According to TASK, oxygen vacancy (V_O) close to the interface between amorphous Al₂O₃ and amorphous InGaZn₄O₇ (3.0 Å into the amorphous Al2O3 from interface 2, at a site bonded to 3 Al) (remark: one site in one model; a metastable level in HSE06; the same calculation in HSE06 missed its lab check) has a (+1/0) charge transition level above the VBM of amorphous InGaZn₄O₇ of 1.80 eV.
According to r2SCAN, extra O atom at an interstitial site near the amorphous HfO₂/amorphous InGaZn₄O₇ interface (2.8 Å into the amorphous InGaZn4O7 from interface 1, bonded to 1 In + 1 O + 1 Zn at charge +1, bonded to 1 Ga + 3 Zn at charge -2) (remark: one site in one model; the glass itself may hold the carrier; its depth differs with its charge; the same calculation in HSE06 missed its lab check) has a (0/-2) charge transition level above the VBM of amorphous InGaZn₄O₇ of 0.92 eV.